DFT results

When B4N2AsP (R3m) (superlattice with 1/1 periodicity) is calculated with DFT (PBE), the average DOS within approximately ±0.4 eV of the Fermi level is 0.055 states/eV per atom.
We ran DFT (PBE) on Mg4S2SeTe (Pm) and found that its mass per unit volume is 2.882 g/cm^3, its mean nearest-neighbour (NN) spacing is 2.523 Å, its unit-cell parameter a is 6.807 Å, its cell parameter along the b axis is 4.241 Å, its unit cell dimension c is 7.343 Å and its ∠(a, c) of the conventional cell is 90.14 deg.
When SnPbSTe (Pmm2) is calculated with DFT (PBE), the volume is 31.9 A^3/atom.
We ran DFT-LDA on an atomically thin sheet of Al2TeSe (parallel-stacked bilayer, Se on top of Al) (remark: doubtful) and found that its electron affinity is 3.76 eV.
We ran rev-vdW-DF2 on an atomically thin sheet of BSb (bilayer, one layer rotated by 180°, Sb directly above Sb) and found that its unit-cell parameter a is 3.716 Å, its mean nearest-neighbour (NN) spacing is 2.152 Å and its geometric thickness (center to center of the outermost atoms) is 4.120 Å.
In the lab, Na2O (Fm-3m) shows a formation enthalpy of -99.4 kcal/mol (anti-fluorite, 298 K). We ran DFT (PBE) on antifluorite Na2O (remark: doubtful: it includes the strain energy of another functional's geometry) and found that its formation energy from the elements is -1.19 eV per atom.
When Sn2ZrHfO8 (P21) (superlattice with 2/2 periodicity) is calculated with SevenNet-0 (machine-learned potential), the Voigt–Reuss–Hill shear modulus is 82.38 GPa, the polycrystalline Young's modulus (Hill) is 214.3 GPa, the Poisson's ratio (Voigt–Reuss–Hill average) is 0.300, the longitudinal wave velocity of the polycrystalline aggregate is 6.499 km/s, the aggregate shear-wave velocity VS is 3.471 km/s and the Debye temperature (elastic) is 492.8 K.
As measured, WSi2 (I4/mmm) has a formation enthalpy of -91.8 kJ/mol. We ran r2SCAN meta-GGA on alpha-WSi2 (remark: doubtful: it includes the strain energy of another functional's geometry) and found that its formation energy from the elements is -0.31 eV per atom.
When MnAs (P63/mmc) is measured, the formation enthalpy is -56.9 kJ/mol (298.15 K). When MnAs (Pnma) is calculated with WC (remark: doubtful: it includes the strain energy of another functional's geometry), the formation energy from the elements is -0.26 eV per atom.
When TiZrSi2 (Pmn21) is calculated with AM05 (remark: doubtful: it includes the strain energy of another functional's geometry), the formation energy from the elements is -0.94 eV per atom.
We ran HSE06@PBE on an atomically thin sheet of MoSeTe (2L, θ = 180°, Te atop Mo) (remark: doubtful) and found that its ionization potential is 5.57 eV.
We ran PBE+D3(BJ) on ZnHgTeSe (R3m) and found that its formation energy from the elements is -0.26 eV per atom.
We ran PBE+D3(BJ) on an atomically thin sheet of GaScS3 (remark: doubtful) and found that its electron affinity is 3.88 eV.
We ran r2SCAN meta-GGA on CdSe (Fm-3m) (remark: doubtful) and found that its average DOS within approximately ±0.4 eV of the Fermi level is 0.089 states/eV per atom.
When AlAgSeS (P-4) (superlattice with 2/2 periodicity) is calculated with RPBE, the calculated E_gap is 1.70 eV.
We ran DFT (PBEsol) on Al2PtCo (P21) and found that its magnetic moment per atom is 0.14 μB/atom.
When an atomically thin sheet of MoSSe (bilayer, one layer rotated by 180°, S at the hollow site) is calculated with HSEsol (remark: doubtful), the electron affinity is 3.53 eV.
We ran r2SCAN+rVV10 on Ni2Pt2CoFeMn2 (P4mm) (superlattice with 1/1 periodicity) and found that its average DOS within approximately ±0.4 eV of the Fermi level is 0.623 states/eV per atom, its spin polarization near the Fermi level is -49.88 % and its max. atomic spin moment ms is 3.761 μ_B.
We ran HSEsol on MgZnTe2 (P3m1) and found that its calculated E_gap is 2.13 eV.
We ran PET-OMAD-S (machine-learned potential) on GaAlAsSb (Pm) (superlattice with 1/1 periodicity) and found that its incompressibility is 55 GPa.
When an atomically thin sheet of MoSe2 (parallel-stacked bilayer, Se on top of Mo) is calculated with HSE06@PBE (remark: doubtful), the ionization potential is 5.22 eV.
We ran optB86b-vdW on ZrTiN2 (C2/m) (remark: doubtful: it includes the strain energy of another functional's geometry) and found that its formation energy from the elements is -1.92 eV per atom.
When an atomically thin sheet of SbGaSe2Te (bilayer, one layer rotated by 180°, Se directly above Se) is calculated with PBE+D3(BJ), the calculated E_gap is 0.00 eV.
We ran PET-OMat-S (machine-learned potential) on Nb4AlGaC2 (P-6m2) (3 + 3 superlattice) and found that its volume is 14.8 A^3/atom.
When Al4Ru2NbTi (P-4m2) is calculated with LAK, the average DOS within approximately ±0.4 eV of the Fermi level is 0.342 states/eV per atom.
When Th2P2SeS (P4mm) (1 + 1 superlattice) is calculated with DFT (PBEsol), the volume is 21.6 A^3/atom.
When HgCdTe2 (P3m1) is calculated with PBEsol+D3(BJ)+SOC (remark: doubtful: it includes the strain energy of another functional's geometry), the formation energy from the elements is -0.15 eV per atom.
We ran PET-OMat-S (machine-learned potential) on Ni4PtPdCo2 (P2/m) (superlattice with 2/2 periodicity) and found that its formation energy from the elements is 0.02 eV per atom.
When an atomically thin sheet of ScSbTe3 (2L, θ = 180°, Te atop Sb) is calculated with PET-MAD-S 1.6+D3(BJ) (machine-learned potential), the interlayer binding energy of the bilayer is 0.386 J/m².
When Mg3AsP (Cmme) (superlattice with 1/1 periodicity) is calculated with PBE+D3(BJ) (remark: doubtful: it includes the strain energy of another functional's geometry), the formation energy from the elements is -0.46 eV per atom.
We ran revPBE+D3(BJ) on an atomically thin sheet of GaSe (2L, θ = 180°, Se atop Ga) and found that its calculated E_gap is 1.56 eV.
We ran LAK on ZnBiHf (P4/mmm) (superlattice with 1/1 periodicity) and found that its average DOS within approximately ±0.4 eV of the Fermi level is 0.549 states/eV per atom.